DFT results

With LDA, we obtain for Sc2Ir6B (111) (Fm-3m) (film 9.2 angstroms in thickness) a DOS within ~0.2 eV of EF of 0.875 states/eV per atom. With AM05, we obtain for Fe6PtPdNi2 (P4mm) a DOS within ~0.2 eV of EF of 0.868 states/eV per atom, a DOS spin polarization near EF of -62.31 % and a largest on-site spin moment of 2.890 μB. Calculations on PtPd5 (11-20) (P-6m2) (film 4.1 angstroms in thickness) with r²SCAN+SOC yield a DOS within ~0.2 eV of EF of 2.300 states/eV per atom. Calculations on YScSb2 (100) (Pmmn) (film 8.4 angstroms in thickness) with r²SCAN yield a DOS within ~0.2 eV of EF of 0.159 states/eV per atom. With r²SCAN-L, we obtain for Au5Cu (P-62m) a DOS within ~0.2 eV of EF of 0.297 states/eV per atom. Calculations on V4Mo (R-3m) with HSE yield a DOS within ~0.2 eV of EF of 1.089 states/eV per atom. With HISS, we obtain for RhAg3Zn4 (110) (P4/mmm) (film 6.5 angstroms in thickness) (remark: doubtful) a DOS within ~0.2 eV of EF of 0.250 states/eV per atom. Calculations on a (110)-cut slab of MoPtPd (approximately 11 Å thick, indexed in the ordered unit cell, with Ni on the outermost Pd sites) with r²SCAN yield a DOS within ~0.2 eV of EF of 0.873 states/eV per atom. With GGA-PBEsol, we obtain for TiIrCoAl (P4mm) a DOS within ~0.2 eV of EF of 0.610 states/eV per atom and an avg. Fermi velocity vF of 2.408 10⁵ m/s. With HSE, we obtain for the (001) facet of manganese disilicide (MnSi2) (I4/mmm) (film 11.0 angstroms in thickness) a DOS within ~0.2 eV of EF of 0.215 states/eV per atom, a DOS spin polarization near EF of -33.95 % and a largest on-site spin moment of 2.830 μB. With v2-sregTM, we obtain for the (001) surface of Y5Ir2 (C2/c) (3.5 Å film) a DOS within ~0.2 eV of EF of 1.150 states/eV per atom. With HSE, we obtain for a (001) film of ScGe (about 10 Å thick, with Zr for the outermost Sc) a DOS within ~0.2 eV of EF of 0.330 states/eV per atom. With LDA, we obtain for HfTiMoCo (F-43m) a DOS within ~0.2 eV of EF of 0.983 states/eV per atom and an avg. Fermi velocity vF of 2.896 10⁵ m/s. With GGA-PBEsol, we obtain for Hf2WSi2 (100) (P4/mbm) (film 16.5 angstroms in thickness) a DOS within ~0.2 eV of EF of 0.581 states/eV per atom. Calculations on BaMgAuAg (R3m) with r²SCAN+SOC yield a DOS within ~0.2 eV of EF of 0.493 states/eV per atom and an avg. Fermi velocity vF of 5.953 10⁵ m/s. With PBEsol+D3(BJ), we obtain for Cu4As (I4/m) a DOS within ~0.2 eV of EF of 0.284 states/eV per atom. Calculations on MnAg3Se4 (100) (I-42m) (film 14.6 angstroms in thickness) with GGA-PBEsol yield a DOS within ~0.2 eV of EF of 0.358 states/eV per atom, a DOS spin polarization near EF of 59.10 % and a largest on-site spin moment of 2.721 μB. Calculations on a two-dimensional crystal of NbMo2SSe5 (Cm) (number of layers: 2) with HSE06+D3(BJ) yield a DOS within ~0.2 eV of EF of 0.270 states/eV per atom. Calculations on Fe5Al4Si (110) (P4/mmm) (film 6.0 angstroms in thickness) with GGA-PBEsol yield a DOS within ~0.2 eV of EF of 1.127 states/eV per atom, a DOS spin polarization near EF of -58.27 % and a largest on-site spin moment of 1.911 μB. With r²SCAN, we obtain for Zr2FePd (110) (P4/mmm) (film 6.8 angstroms in thickness) a DOS within ~0.2 eV of EF of 0.715 states/eV per atom, a DOS spin polarization near EF of -15.01 % and a largest on-site spin moment of 2.095 μB. Calculations on LaYNi2Ge4 (110) (Amm2) (film 7.4 angstroms in thickness) with r²SCAN yield a DOS within ~0.2 eV of EF of 0.549 states/eV per atom. With r²SCAN, we obtain for TiMo4 (R-3m) a DOS within ~0.2 eV of EF of 0.498 states/eV per atom. Calculations on the (001) surface of rock-salt TaC (Fm-3m) (8.9 Å film) with LDA yield a DOS within ~0.2 eV of EF of 0.309 states/eV per atom. With r²SCAN+SOC, we obtain for PdAu2Al6 (Immm) a DOS within ~0.2 eV of EF of 0.319 states/eV per atom.